First-principles data

Formula, Space group, Theory, Remark, Intrinsic a-axis conductivity normalised by the relaxation time τ at room temperature [×10¹⁸ per Ω m s], Intrinsic a-axis conductivity normalised by the relaxation time τ at 600 K [×10¹⁸ per Ω m s], Intrinsic a-axis conductivity normalised by the relaxation time τ at 900 K [×10¹⁸ per Ω m s], σcc/τ at zero doping and T = 300 K [×10¹⁸ per Ω m s], σcc/τ at zero doping and T = 600 K [×10¹⁸ per Ω m s], σcc/τ at zero doping and T = 900 K [×10¹⁸ per Ω m s]
Cu3NaTe2, R-3m, r²SCAN+SOC, "The undoped crystal's own electrons and holes change the coefficient by 10 μV/K or more up to 10¹⁸ per cm³ at 600 K and up to 10¹⁹ at 900 K, and the second set's often at heavier doping and lower temperature too. Those values, of which some even have their sign reversed, hang on the gap, and on giving electrons and holes the same relaxation time. r2SCAN usually makes a gap too narrow. HSE06 gives these bands a gap of 0.79 eV", 0.00042, 0.057, 0.38, 0.00029, 0.049, 0.37